Task: estimate the HSE06-D3(BJ) on r2SCAN+rVV10 geometries result for one HF molecule on free-standing monolayer h-BN with a triangular nine-atom hole (six B and three N) whose 9 rim atoms each carry one H (remark: r2SCAN+rVV10 missed its lab check on the few such cases measured; a lower path may be missing; partly strain, at r2SCAN+rVV10's lattice constant).
Answer: barrier to pass through the sheet from its deepest physisorption well 0.38 eV and activation energy Ea from the in-pore minimum to the highest point of the crossing path 0.38 eV

Q: What does PBE0-D3(BJ)//ωB97X-D3(BJ) give for the gas-phase dissociative ionization e⁻ + MoMeCl → MoCl⁺ + CH3 + 2 e⁻ (remark: not checked against measurements)?
A: The reaction threshold energy from thermochemistry at 0 K is 10.43 eV.

Task: estimate the ωB97M-V//ωB97X-D3(BJ) result for the Br⁻ + AlFBr dissociation channel of isolated AlFBr2⁻ (remark: not checked against measurements).
Answer: dissociation energy at 0 K 2.25 eV

Task: estimate the r2SCAN+rVV10 result for a 4-atom Ag cluster on Co(0001) (lowest form found, unreacted with the surface) (remark: this method missed its lab check).
Answer: per-atom dissociation energy of the supported cluster into isolated adatoms 0.15 eV, detachment energy of one atom to an isolated adatom 0.23 eV, formation energy per atom relative to the bulk metal 0.19 eV, mean adsorption energy per atom relative to free atoms (positive = exothermic) 2.98 eV and energy cost of dividing into two surface-bound clusters with 2 and 2 atoms 0.37 eV

Task: estimate the B2GP-PLYP-D3(BJ)//ωB97X-D3(BJ) result for the gas-phase dissociation RuMeF3 → RuMeF2 + F (remark: not checked against measurements; a ground state's spin is unsure).
Answer: BDE(0 K) 3.20 eV

Q: What does r2SCAN give for a Zn atom (with a share of the trapped electrons; neighbours O at 1.92, 1.99 and 2.13 Å; nearest metal Zn at 2.39 Å; 1.83 Å from the defect) at an O vacancy holding one H (charge -1; as H on metal; the missing O was bonded to 1 In and 3 Zn; nearest metals Zn at 1.5 Å, Zn at 1.7 Å, Zn at 1.8 Å, Zn at 2.6 Å and Zn at 2.9 Å) in indium zinc oxide (amorphous, 1 In per 3 Zn) (remark: not checked against measurements; a learned potential made the glass; metals trap two of the electrons, and in HSE06 such forms are almost never as stable as charge +1; without the cell's charged background, about 0.2 eV higher per unit of positive charge; with the core hole its sign may differ)?
A: The initial-state contribution to the Zn 1s binding energy shift from the average over Zn atoms in the defect-free film is 0.77 eV and the initial-state ΔBE(Zn 1s) vs. the same atom without the defect is 0.88 eV.

Q: What does HSE06 on r2SCAN+rVV10 geometries give for a vacancy of Ba paired with a vacancy of O at the 180° domain wall on (100) in tetragonal BaTiO3 (with a and b clamped to SrTiO3, charge 0, defect at (0, 0, 0) and (-0.5, -0.5, 0) of the non-polar parent's cell, one defect per 65 Å² of wall) (remark: not checked against measurements; the defect partly reverses its neighbours)?
A: The domain-wall binding energy of the defect (positive = bound) is 0.059 eV and the abs(E_domain 1 − E_domain 2) of the defect is 0.000 eV.

Task: estimate the ωB97M-V//r2SCAN+rVV10 result for the reaction HfCp(OMe)3 → HfC8H14O3(H)* (in which the surface's O-H bond parts, with what it took from the surface in brackets; HfCp(OMe)3 = (cyclopentadienyl)trimethoxohafnium) on amorphous Ta2O5 surface bearing 4.7 OH groups per nm² (surface cell area 1.27 nm²) (remark: not checked against measurements; one patch of a glass that a learned potential made; the slab has a lower form).
Answer: energy of the adsorbed products relative to the separated reactants -2.40 eV

Task: estimate the RPBE//rev-vdW-DF2 result for Si-terminated hexagonal MoSi2(10-11) with adsorbed CH3C(CH)(CH3)N (remark: the same calculation in rev-vdW-DF2 missed its lab check).
Answer: ΔE_form with CH4, NH3 and H2 gases as the energy reference 4.52 eV

Q: What does RPBE ΔSCF on r2SCAN+rVV10 geometries give for a surface Ti atom (bonded to 5 N, and to F of the adsorbate; 0.1 Å below the adsorbate-free surface's top heavy atom; one of 4 alike) beside intact adsorbed SiF4 on bare TiN(100) surface (surface coverage 0.86 nm⁻²) (remark: its lab check passed, but had no case like this)?
A: The EB(Ti 2p3/2) − EB(substrate Ti 2p3/2) is 0.05 eV.

Q: What does binary-encounter-Bethe (BEB) theory on Hartree-Fock orbitals with an ωB97M-V threshold give for gaseous WO2Cl2 (name: dichlorodioxotungsten) (remark: not checked against measurements; Hartree-Fock's electronic state may differ from DFT's)?
A: The total electron-impact ionization cross section at 12 eV is 0.0355 Å², the total electron-impact ionization cross section at 15 eV is 0.724 Å², the total electron-impact ionization cross section at 20 eV is 3.14 Å², the total electron-impact ionization cross section at 30 eV is 6.99 Å², the total electron-impact ionization cross section at 50 eV is 10.5 Å² and the total electron-impact ionization cross section at 70 eV is 11.5 Å².

Q: What does PBE0-D3(BJ)/SMD//B3LYP-D4 give for the aqueous cleavage of the Si-O bond of Si(CH2Cl)(OH)2-OSiH3 (a cluster model of a low-k film or a silane's monolayer) by HF with H3O⁺ (1 M pre-complexed etchant, +3 explicit H2O, associative route) (remark: this method missed its lab check; the change with temperature is unreliable)?
A: The log₁₀(k_TST/s⁻¹) per bond (80 °C, [preassociated etchant] = 1 M) is 0.5.

Q: What does TASK give for a Ga vacancy (V_Ga) near the interface of an a-Al2O3 film on a-InGaZnO4 (d_int = 0.4 Å (in a-InGaZnO4, from interface #1)) (remark: one site in one model; a metastable level in HSE06; the glass itself may hold the carrier; includes a wider rearrangement of the stack; the same calculation in HSE06 missed its lab check)?
A: The +1/0 trap level above the valence band edge of amorphous InGaZnO4 is 1.89 eV, the 0/-1 trap level above the valence band edge of amorphous InGaZnO4 is 0.85 eV and the -1/-2 trap level above the valence band edge of amorphous InGaZnO4 is 0.88 eV.

Q: What does transition-state theory on ωB97M-V//r2SCAN+rVV10 give for H2O adsorbed on a full inhibitor layer of (diethylamino)trimethylsilane (bound by SiMe3(NEt2) + H* → SiC3H9* + C4H11N; 2.5 per nm²) on amorphous HfO2 surface bearing 6.7 OH groups per nm² (in-plane cell area 1.19 nm², pressure of the gas 10 Pa) (remark: r2SCAN+rVV10 missed its lab check on layers' densities and losses; one patch of a glass that a learned potential made)?
A: The common logarithm of the fraction of sites occupied by the intact molecule at equilibrium at 250 °C, disregarding reactions is -4.9.

Q: What does non-spin-polarized r2SCAN+rVV10//rev-vdW-DF2 give for conversion of the ring species cyclo[CH2CH2CH2CH2CHCH]* to cyclo[CH2CH2CH2CHCHCH]* with release of H* onto Ru(10-11) (remark: the same calculation in rev-vdW-DF2 missed its lab check; these minima needn't be the lowest)?
A: The Ea,fwd (from the adjacent pre-TS minimum) is 0.042 eV and the barrier of the reverse reaction from the nearest minimum on the product side of the transition state is 0.526 eV.

Task: estimate the r2SCAN molecular dynamics result for one impact of a neutral 6.8 eV Xe atom on clean (111) surface of platinum (incidence angle 30° from the surface normal, impact parameters 1.38 and 1.69 Å to two top-layer Pt atoms, slab at 0 K, depth measured from the topmost host atom, positive inward) (remark: one trajectory, not a mean).
Answer: kinetic energy carried by the projectile 118.7 fs into the trajectory 1.63 eV, kinetic energy carried by the projectile 154.7 fs into the trajectory 2.32 eV, kinetic energy carried by the projectile 190.7 fs into the trajectory 2.64 eV, kinetic energy carried by the projectile 226.7 fs into the trajectory 2.72 eV, kinetic energy carried by the projectile 298.7 fs into the trajectory 2.62 eV and kinetic energy carried by the projectile 334.7 fs into the trajectory 2.58 eV

Q: What does r2SCAN ΔSCF on HSE06 geometries give for an Al atom (bonded to 3 O at 1.83 to 1.87 Å and 1 Hf at 3.09 Å; 1.5 Å from the defect's centre; 1.1 Å into the amorphous Al2O3 from the interface) at an O vacancy (charge -2; 0.5 Å into the amorphous Al2O3 from the interface) in a stack of a-HfO2/a-Al2O3 stack (remark: atoms' shifts narrowly missed their lab check; one small model of the interface; the frozen core made Al's shifts 12% off in test molecules)?
A: The Al 2p chemical shift from the average binding energy in the bulk-like region of the amorphous Al2O3 in the absence of the defect is -1.64 eV.

Task: estimate the transition-state theory on ωB97M-V//r2SCAN+rVV10 result for the reaction O-H* + HfCpCl3 → O-HfCl3* + CpH (HfCpCl3 = trichloro(cyclopentadienyl)hafnium) at a full inhibitor layer of bis(dimethylamino)dimethylsilane (bound by SiMe2(NMe2)2 + H* → SiC4H12N* + C2H7N; 2.1 per nm²), less one molecule per cell, on amorphous SiO2 with 4.1 OH per nm² (1.45 nm² cell, gas at 10 Pa) (remark: not checked against measurements; one patch of a glass that a learned potential made; the reference layer relaxed to a lower form; the slab has a lower form; with estimated vibrations).
Answer: lg(r_net / s⁻¹) per site, competing pathways excluded, T = 150 °C -12.8, lg(r_net / s⁻¹) per site, competing pathways excluded, T = 250 °C -10.9 and lg(r_net / s⁻¹) per site, competing pathways excluded, T = 350 °C -9.5

Task: estimate the r2SCAN result for a Ga atom (neighbours O at 1.83, 1.85 and 1.94 Å; H at 1.59 Å; nearest metal Ga at 3.02 Å; 1.59 Å from the defect) at an O vacancy holding one H (charge +1; as H on metal; the missing O was bonded to 2 Ga and 1 Zn; nearest metals Ga at 1.8 Å, Zn at 2.0 Å, Ga at 2.7 Å, Zn at 3.1 Å and Zn at 3.6 Å) in low-density amorphous structure of InGaZnO4 at 5.24 grams per cubic centimetre (remark: not checked against measurements; a learned potential made the glass; without the cell's charged background, about 0.2 eV higher per unit of positive charge; with the core hole its sign may differ).
Answer: initial-state contribution to the Ga 1s binding energy shift from the average over Ga atoms in the defect-free film 0.39 eV and initial-state ΔBE(Ga 1s) vs. the same atom without the defect 0.33 eV

Task: estimate the DD-PBE0 on HSE06 geometries result for O on P's site in zinc-blende InP (F-43m) (charge 0, spin 1/2, about Td symmetry, nucleus: P with 4 In at 2.56 Å, 10.22 Å from the atom with the most spin, mean of 4 alike) (remark: the isotropic part lacks core polarization).
Answer: isotropic component of the phosphorus-31 hyperfine tensor 4.36 MHz and ³¹P anisotropic hyperfine coupling constant b (A∥ = a + 2b) 0.08 MHz

Task: estimate the harmonic transition-state theory on RPBE//rev-vdW-DF2 result for the reaction Al(N(CH3)2)3* + Co(tmeda)Cl2* → Al(N(CH3)2)3Cl* + Co(tmeda)Cl* on Al/Co-terminated CoAl(110) (tmeda: tetramethylethylenediamine) (remark: may include the slab's own magnetism; close to its periodic image, so may depend on the cell's size; the barrier may be far too high, as the path may not begin at the reactant's lowest pose; no saddle, as the path falls straight to the products).
Answer: log10 of the forward rate constant in s⁻¹ at 200 °C, per site at unit coverages -6.9, log10 of the forward rate constant in s⁻¹ at 300 °C, per site at unit coverages -3.9, log10 of the forward rate constant in s⁻¹ at 400 °C, per site at unit coverages -1.7 and log10 of the reverse rate constant in s⁻¹ at 300 °C, per site at unit coverages -0.5

Q: What does HISS give for interstitial H near the interface of Al2O3 on Si(001) (0.2 Å into the Si from interface 2, the lower (001) face of Si against Al2O3, bonded to 1 O at charge +1, bonded to 1 Si at charge -1) (remark: one site in one model; a metastable level in HSE06; the same calculation in HSE06 missed its lab check)?
A: The thermodynamic charge-state transition energy (0/-1) from the top of the silicon valence band is 0.21 eV.

Task: estimate the LC-ωPBE-D3(BJ)/SMD//B3LYP-D4 result for Ge-O bond breaking by F⁻(aq) in GeO2 modeled as a Ge(OGeH3)(OH)2-OGeH3 cluster (extra explicit waters: 3, etchant: 1 M, mechanism: associative) (remark: this method missed its lab check; the change with temperature is unreliable).
Answer: base-10 logarithm of the per-bond Eyring rate in s⁻¹ at 80 °C and an etchant concentration of 1 mol L⁻¹ -0.5

Q: What does HISS give for an O vacancy in amorphous In-Ga oxide (In:Ga = 1:5) (180-atom sample no. 6) (remark: a learned potential made the glass; not checked against measurements; corrected for the glass's own relaxation)?
A: The depth of the thermodynamic transition level ε(+2/0) below the CBM, using the most stable site for each charge is 0.57 eV.

Task: estimate the DD-RSH-CAM result for the F(P) defect in zinc-blende AlP (F-43m).
Answer: nearest-neighbor F-Al distance (charge state +2) 1.91 angstrom, F off-site displacement, q = +2 0.81 angstrom, nearest-neighbor F-Al distance (charge state 0) 1.85 angstrom and F off-site displacement, q = 0 1.22 angstrom

Q: What does PBE0-D3(BJ)//ωB97X-D3(BJ) give for the gas-phase dissociation Hf(NMe2)3(NEtMe) → Hf(NMe2)3 + NEtMe (remark: not checked against measurements)?
A: The BDE(0 K) is 3.95 eV.

Task: estimate the LAK on r2SCAN geometries result for an O atom (bonded to 2 In and 1 Ga at 1.82 to 2.30 Å) in a-InGaZnO (In:Ga:Zn = 4:1:1) (sample 3, generated by quenching, no defect introduced) (remark: such values missed their lab check; a learned potential made the glass).
Answer: ¹⁷O C_Q 4.23 MHz

Q: What does RPBE//r2SCAN+rVV10 give for the reaction Mg* + 2 F* + SiH4(g) → Mg vacancy + MgHF(g) + SiH3F(g) at a top Mg atom (originally bonded to 5 F) on (110)-oriented MgF2 surface (1.58 nm² supercell) (remark: r2SCAN+rVV10 missed its lab check on which materials etch)?
A: The energy change of the overall reaction per etched atom is 4.94 eV.

Q: What does B2GP-PLYP-D3(BJ)//ωB97X-D3(BJ) give for gas-phase negative ion formation via e⁻ + PdO(OH) → Pd(OH) + O⁻ (remark: not checked against measurements)?
A: The reaction threshold energy from thermochemistry at 0 K is 1.16 eV.

Task: estimate the r2SCAN+rVV10//rev-vdW-DF2 result for dissociation of adsorbed SiBrCl3 into SiBrCl2* and Cl* on Si-terminated Mo3Si(110) (remark: not checked against measurements; an adsorbed state has a lower form, perhaps behind a barrier).
Answer: surface reaction energy ΔE, each adsorbate in its own cell -1.14 eV

Task: estimate the LDA result for a bilayer of α-In2Se3 (fourfold side down) on α-In2Se3 (fourfold side up) sliding from AcBbA BcCaB to AcBbA CaAbC stacking (at -2% biaxial strain, sites lettered from the bottom, anions in capitals) (remark: not checked against measurements; a layer's own planes slip at some shifts, so it may keep its form only by symmetry).
Answer: shear domain-wall energy per unit length in the FK model 0.664 eV/nm, energy per unit length of a tensile strain soliton (FK model) 1.232 eV/nm and Frenkel–Kontorova soliton width for a tensile wall 6.79 nm

Q: What does HSE06 (partly with r2SCAN force constants) + T-matrix and Boltzmann transport give for a vacancy on C's site in 4H-SiC (P63mc) (4H polytype, hexagonal (h) C site, charge +2, no free-carrier scattering, averaged over directions) (remark: the same calculation in r2SCAN missed its lab check on dopants that give free carriers; the defect's scattering is probably a little low; from a small supercell, whose images affect the defect strongly; a lower structure may have been missed; this charge state may not be the stable one)?
A: The concentration of defects at which the phonon thermal conductivity at room temperature falls by 10% is 2.4e+18 cm⁻³ and the concentration of defects at which the phonon thermal conductivity at room temperature falls by 50% is 5.2e+19 cm⁻³.